r2SCAN+rVV10 gives RaBaTe<sub>4</sub> (I422, No. 97) a magnetic moment of 0.0 μB per atom. r2SCAN+U gives MnTaO<sub>4</sub> (P2/c, No. 13) a formation energy of -2.7 eV per atom. r2SCAN+rVV10 predicts that Re<sub>3</sub>S<sub>2</sub>Br<sub>5</sub> (R3, No. 146) has an energy above competing phases of 12 meV/atom. hybrid DFT (HSE06) gives Na<sub>2</sub>PdTe<sub>2</sub> (Immm, No. 71) a volume of 27 Å³ per atom.